NbN (space group P63mc)
functional: GGA-PBE
remark: doubtful: it includes the strain energy of another functional's geometry
ΔH_f: -0.8 eV/atom
measured: NbN (phase not stated): formation enthalpy = -235.1 kJ/mol (298 K)

PbZnS2 (space group R-3m)
functional: GGA-PBEsol
ΔH_f: -0.5 eV/atom